First-principles data

Compound  Symmetry  Case  Method  Remark  Result
amorphous TiO$_2$ with 4.1 OH/nm²  -  reaction O-H* + HfCl4 → O-HfCl3* + HCl at a full inhibitor layer of butanethiol (bound by BuSH + OH* → C4H9S* + H2O; 2.7 per nm²), 1.46 nm² cell  r2SCAN+rVV10  an unconfirmed saddle; one patch of a glass that a learned potential made  Bader charge of the reacting H atom at the transition state 0.41 e; Bader charge of the reacting Hf atom at the transition state 2.46 e; Bader charge of the reacting Cl atom at the transition state -0.42 e
otherwise H-terminated 4H-SiC(000-1)  -  reaction H(g) + NH2* → NH* + H2(g) (abstraction by a radical) at a surface C atom, a neighbouring C bears H, 0.98 nm² cell  HSE06-D3(BJ)//r2SCAN+rVV10 with a ωB97M-V cluster correction  r2SCAN+rVV10 missed its lab check on barriers; no saddle was found  overall barrier (largest rise from any state to a later one, desorption included) 0.11 eV
Si-O bond-breaking step in the etching of borosilicate glass by aqueous HF + H$_3$O⁺ (cluster model SiF$_3$-OB(OH)$_2$)  -  3 further explicit waters, etchant at 1 mol/L, its parts already together, associative path  PBE0-D3(BJ)/SMD//B3LYP-D4  this method missed its lab check  Gibbs energy of the reactant complex relative to the separated reactants (25 °C) 30.9 kJ/mol; Gibbs energy of the first transition state relative to the separated reactants (Si-F forms and H transfer, 25 °C) 50.7 kJ/mol; Gibbs energy of the first intermediate relative to the separated reactants (adduct, 25 °C) 15.7 kJ/mol; Gibbs energy of the second intermediate relative to the separated reactants (adduct, 25 °C) 25.6 kJ/mol; Gibbs energy of the third transition state relative to the separated reactants (Si-O breaks, 25 °C) 29.6 kJ/mol; Gibbs energy of the product complex relative to the separated reactants (25 °C) 18.7 kJ/mol
gaseous RuF3Cl  -  name: chlorotrifluororuthenium  B2GP-PLYP-D3(BJ)//ωB97X-D3(BJ)  not checked against measurements  anion vertical detachment energy 4.61 eV
a shorted capacitor of polar (Pca21) ZrO2 (001) between Hf-ended HfN(111) electrodes  -  8 cation planes thick, rock-salt HfN strained to fit the film, abrupt single-domain model, polarization counted from cubic fluorite, at the interface that the polarization points away from  r2SCAN+rVV10  not checked against measurements; the film reconstructed here  distance from the film's outermost cations to the electrode's first plane 2.89 Å; buckling of the electrode's first plane 0.15 Å; Bader charge of the nearer half of the electrode 5.43 e/nm²; mean Bader charge of the film's outermost O -1.39 e; greatest height of the film's O beyond its outermost cations 1.61 Å
gas-phase dissociative electron attachment e⁻ + Ag(allyl) → Ag⁻ + allyl  -  -  PBE0-D3(BJ)//ωB97X-D3(BJ)  not checked against measurements  thermochemical threshold energy at 0 K 0.02 eV
bare TiN(100)  -  reaction RuCp2 → C10H9Ru* + H* (by C-H scission, on the surface's metal atoms; RuCp2 = bis(cyclopentadienyl)ruthenium) at a full inhibitor layer of trimethoxy(propyl)silane (bound by Si(nPr)(OMe)3 → SiC5H13O2* + CH3O*; 1.7 per nm²), less one molecule per cell,, 1.78 nm² cell, gas at 10 Pa  transition-state theory on r2SCAN+rVV10  not checked against measurements; from a constrained structure, not a true saddle; other bonds change too; with estimated vibrations  log10 of the reverse rate constant in s⁻¹ (250 °C) 12.5
Si  -  Pt$_{Si}$-H$_{i}$ complex, net spin 1 μB at charge 0 and 0 μB at charge -1  r2SCAN + one-dimensional multiphonon theory with HSE06 coupling  the spin is unsure; the carrier changes its orbital on the way; from an extrapolated curve; other routes probably dominate; such values missed their lab check badly, and real capture can be far faster  direct multiphonon capture cross-section at 300 K (hole capture at charge -1) 1.5e-19 cm²
dissociative electron ionisation of an isolated NbFCl$_2$ molecule giving neutral NbFCl, Cl⁺ and 2 outgoing electrons  -  -  CCSD(T)//ωB97X-D3(BJ)  not checked against measurements  thermochemical threshold energy at 0 K 17.26 eV
cubic C  Fd-3m  Al$_{C}$-As$_{C}$ complex, in its lowest form at each charge  HSE06 hybrid DFT  the pair may not be bound  transition level above the valence band top at a hydrostatic volume change of -1.5% (+1/0) 1.187 eV; transition level above the valence band top at a hydrostatic volume change of +1.5% (+1/0) 1.057 eV; transition level above the valence band top at -2% biaxial strain in the (001) plane in the most favourable orientation (+1/0) 1.145 eV; transition level above the valence band top at +2% biaxial strain in the (001) plane in the most favourable orientation (+1/0) 0.738 eV; transition level above the valence band top at -1% strain under uniaxial stress along [110] in the most favourable orientation (+1/0) 1.172 eV; transition level above the valence band top at +1% strain under uniaxial stress along [110] in the most favourable orientation (+1/0) 1.079 eV
wurtzite ZnO with scandium substituted on 4.17% of cation sites and a compensating cation-vacancy concentration of 2.08% of cation sites  -  stress-free, one quasi-random Zn45Sc2O48 cell, single domain  DFT-LDA  the same calculation in r2SCAN+rVV10 missed its lab check  piezoelectric constant d31 -13.2 pm/V; piezoelectric constant d15 -13.6 pm/V
a-InGaZnO (In:Ga:Zn = 1:1:2)  -  Zn atom (bonded to 5 O; to 4 O without the defect; 2.55 Å from the defect) at interstitial H (charge -1; as a hydroxyl; nearest metals Zn at 2.5 Å, Zn at 2.6 Å, Ga at 2.9 Å, In at 3.4 Å and Ga at 3.5 Å)  r2SCAN meta-GGA  not checked against measurements; a learned potential made the glass; metals trap two of the electrons, and in HSE06 such forms are almost never as stable as charge +1; without the cell's charged background, about 0.2 eV higher per unit of positive charge; with the core hole its sign may differ  initial-state Zn 1s binding-energy shift (relative to its element's mean in the defect-free film) 0.26 eV; initial-state Zn 1s binding-energy shift (relative to the same atom without the defect) -0.37 eV
free-standing (011) slab of polar orthorhombic (Pca21) HfO$_2$ with 8 cation layers  -  polar axis c, at -1.5% biaxial strain, with 1 × (OH⁻ added on the positive face and H⁺ added on the negative face) per 36 Å² cell  r2SCAN+rVV10  not checked against measurements  mean bond length of O bound to 2 cations (at the polarization's negative face) 2.04 Å; mean Bader charge of O bound to 2 cations (at the polarization's negative face) -1.31 e; mean bond length of O bound to 3 cations (at the polarization's negative face) 2.10 Å; mean Bader charge of O bound to 3 cations (at the polarization's negative face) -1.31 e; mean bond length of OH bound to 2 cations (at the polarization's negative face) 2.18 Å; mean Bader charge of OH bound to 2 cations (at the polarization's negative face) -0.71 e
bare Ru(0001)  -  surface Ru atom (bonded to H and 9 Ru; level with the adsorbate-free surface's top heavy atom; one of 2 alike) beside the adsorbed product of the step C5H5* → C5H4* + H* (earlier: Cp is adsorbed alone), coverage 0.99 per nm²  r2SCAN ΔSCF on r2SCAN+rVV10 geometries  its lab check passed, but had no case like this; the product may have lower forms  core-level Ru 3d5/2 binding energy (from the Fermi level, calibrated to one measured line) 279.70 eV; core-level Ru 3d5/2 binding-energy shift (relative to the substrate's own line) -0.30 eV; initial-state part of the Ru 3d5/2 shift (relative to the substrate's own line) -0.22 eV; final-state (screening) part of the Ru 3d5/2 shift (relative to the substrate's own line) -0.08 eV
the gas-phase reaction [Sn(NEtMe)2]2 → 2 Sn(NEtMe)2  -  -  ωB97M-V//PBE0-D3(BJ)  not checked against measurements  dissociation enthalpy at 298 K 134.8 kJ/mol; Gibbs energy of reaction at 298 K and 1 bar 73 kJ/mol; Gibbs energy of reaction at 500 K and 1 bar 30 kJ/mol; Gibbs energy of reaction at 700 K and 1 bar -11 kJ/mol
orthorhombic Hf0.5Zr0.5O2(100) on amorphous SiO2  -  Si atom (bonded to 3 O at 1.61 to 1.65 Å and 1 Si at 2.34 Å; 3.3 Å from the defect's centre; 1.6 Å into the amorphous SiO2 from the interface) at an O vacancy (charge 0; 0.7 Å into the amorphous SiO2 from the interface) in a stack  r2SCAN ΔSCF on HSE06 geometries  atoms' shifts narrowly missed their lab check; one small model of the interface; the alloy is an ordered stand-in; atoms move off their sites; the frozen core made Si's shifts 12% too large in test molecules  core-level Si 2p binding-energy shift (relative to the same atom without the defect) -0.70 eV
bare W(110) slab  -  reaction [C6H13S]* + Mo(CO)6 → [C6H13S]Mo(CO)5* + CO at a full inhibitor layer of hexanethiol (bound by HexSH → C6H13S* + ½ H2; 6.1 per nm²), less one molecule per cell,, 1.48 nm² cell, gas at 10 Pa  transition-state theory on r2SCAN+rVV10  not checked against measurements; a lower path may exist; from a constrained structure, not a true saddle; the reference layer relaxed to a lower form; the top may be a constrained point on the way into the layer; with estimated vibrations  log10 of the prefactor of the reaction from the adsorbed state in s⁻¹ (250 °C) 12.1; log10 of the rate constant of the reaction from the adsorbed state in s⁻¹ (250 °C) -18.4
S-Al$_2$CuMg  -  -  HSE06 hybrid DFT  not checked against measurements  product ρλ of resistivity and mean free path (constant mean free path, along a) 11.2 ×10⁻¹⁶ Ω m²; product ρλ of resistivity and mean free path (constant mean free path, along b) 16.0 ×10⁻¹⁶ Ω m²; product ρλ of resistivity and mean free path (constant mean free path, along c) 10.6 ×10⁻¹⁶ Ω m²; product ρλ of resistivity and mean free path (constant mean free path, averaged over directions) 12.2 ×10⁻¹⁶ Ω m²
reaction H$_2$NCH$_2$CH$_2$NH$_2$(g) → NH$_2$CH$_2$CH$_2$NH(g) + H(g)  -  parent molecule: ethylenediamine  ωB97M-V//ωB97X-D3(BJ)  not checked against measurements  bond dissociation energy at 0 K 4.18 eV
alpha-Al2O3  R-3c  Ga on Al's site, charge -2, Ga relaxed off the site, no free-carrier scattering, 1e20 defects/cm³  PBEsol (partly with r2SCAN force constants) + T-matrix and Boltzmann transport  the same calculation in r2SCAN missed its lab check on dopants that give free carriers; the defect's scattering is probably a little low  mean phonon-defect scattering rate (2 THz) 2.2 ns⁻¹; mean phonon-defect scattering rate (3 THz) 170 ns⁻¹; mean phonon-defect scattering rate (4 THz) 150 ns⁻¹; mean phonon-defect scattering rate (6 THz) 160 ns⁻¹; mean phonon-defect scattering rate (8 THz) 190 ns⁻¹; mean phonon-defect scattering rate (12 THz) 240 ns⁻¹
a-InGaZnO (In:Ga:Zn = 4:2:3)  -  Zn atom (bonded to 4 O; 3.23 Å from the defect) at an O vacancy holding one H (charge +1; as H on metal; the missing O was bonded to 1 In, 1 Ga and 1 Zn; nearest metals Ga at 1.8 Å, In at 2.1 Å, Zn at 2.4 Å, In at 3.2 Å and Zn at 3.3 Å)  LAK on r2SCAN geometries  such values missed their lab check; a learned potential made the glass  quadrupole coupling C_Q of ⁶⁷Zn -21.8 MHz
SiF$_4$(a) → SiF$_3$(a) + F(a) on CoSi(100)-Co/Si  -  -  rev-vdW-DF2  this method missed its lab check; DFT didn't follow the whole path  activation barrier from the adsorbed reactant 0.86 eV; energy of the transition state relative to the gas-phase reactant 0.62 eV
o-HfO$_2$ (Pca2₁, polar) with 6.25% of O sites vacant and uncompensated  -  stress-free, Hf32O60 cell, single domain, axis 1 the long one and 3 along the polarization as counted from fluorite  DFT-LDA  not checked against measurements  elastic constant C11 407 GPa; elastic constant C22 378 GPa; elastic constant C33 314 GPa; elastic constant C23 115 GPa; elastic constant C13 119 GPa; elastic constant C12 160 GPa
Al replacing Mo at the coincidence heterointerface of the tetragonal polymorph of MoSi$_2$, (110) face, and the Ti-terminated (111) face of TiN  -  one solute atom per 0.71 nm², matched at 4:9 surface cells, rotated by 0.1°, TiN strained by 0.9% and 0.6%  r2SCAN meta-GGA  not checked against measurements; an idealized interface, with no sites tried inside the TiN  segregation energy from a substitutional site in bulk MoSi2 (negative if bound) (most stable site) -2.45 eV